We ran HSE06 hybrid DFT on Cd$_{2}$ZnSe$_{3}$ (space group No. 9) and found that its average volume per atom is 26.9 Å3/atom.